First-principles data

We ran PET-OMAD-S (machine-learned potential) on wurtzite ZnS (P63mc) and found that its energy relative to zinc blende is 2.23 meV per atom.